Q: What does MS1 give for InSbS3 in Cmc21?
A: The hole mass (harmonic mean over directions) is 0.573 m_e.

Q: What does r2SCAN+D3(BJ) give for Br2 Cl1 Sc1 in C2/m?
A: The hole mass (harmonic mean over directions) is 1.161 m_e and the highest zone-centre vibration of the computed cell is 326.2 cm⁻¹.

Task: estimate the GGA-PBEsol result for KN3 (potassium azide) in R-3m.
Answer: hole mass (harmonic mean over directions) 2.177 m_e, shear modulus (Hill average) 4.41 GPa, Young's modulus (Hill average) 12.24 GPa, Poisson's ratio (Hill average) 0.390 and longitudinal speed of sound in a polycrystal 3.806 km/s

Q: What does LMBJ give for Ba2MgAl2O6 in R-3m?
A: The hole mass (harmonic mean over directions) is 1.465 m_e.

Task: estimate the r2SCAN+D3(BJ) result for ordered InP0.75As0.25 in P3m1.
Answer: hole mass (harmonic mean over directions) 0.160 m_e

Task: estimate the r²SCAN result for InSbS4 in C2/m.
Answer: hole mass (harmonic mean over directions) 0.820 m_e, shear modulus (Hill average) 16.10 GPa, Young's modulus (Hill average) 39.78 GPa, Poisson's ratio (Hill average) 0.235 and longitudinal speed of sound in a polycrystal 3.341 km/s

Task: estimate the r²SCAN result for RuP4 (ruthenium tetraphosphide) in C222_1.
Answer: hole mass (harmonic mean over directions) 0.384 m_e

Task: estimate the AM05 result for Al1 Ca2 O6 Ta1 in Fm-3m.
Answer: hole mass (harmonic mean over directions) 1.125 m_e

Q: What does r²SCAN give for S1 Se4 Sr6 Te1 in C2/m?
A: The hole mass (harmonic mean over directions) is 0.482 m_e.

Q: What does mTASK give for LiAgAl2Se4 in I-42m (remark: doubtful)?
A: The hole mass (harmonic mean over directions) is 1.017 m_e.

Task: estimate the r²SCAN result for ordered BeCd0.5Zn0.5Te2 in P3m1.
Answer: hole mass (harmonic mean over directions) 0.376 m_e

Task: estimate the r2SCAN+D3(BJ) result for ordered AlTe0.75Se0.25At in P1.
Answer: hole mass (harmonic mean over directions) 0.583 m_e, highest zone-centre vibration of the computed cell 392.3 cm⁻¹ and energy of mixing from AlSeAt and AlTeAt in the C2/m structure 4.885 meV/atom

Task: estimate the mBEEF result for Ag1 As1 Te2 Y2 in I-4m2.
Answer: hole mass (harmonic mean over directions) 0.715 m_e

Task: estimate the r²SCAN result for Ge3 Si2 Sn1 in I-4m2.
Answer: hole mass (harmonic mean over directions) 0.108 m_e

Q: What does r2SCAN+rVV10 give for Ca2 La1 O6 Ta1 in R-3?
A: The hole mass (harmonic mean over directions) is 2.813 m_e.

Task: estimate the r²SCAN result for Cl6 Cs1 Ir1 Na1 Rb1 in F-43m.
Answer: hole mass (harmonic mean over directions) 2.582 m_e and highest zone-centre vibration of the computed cell 333.6 cm⁻¹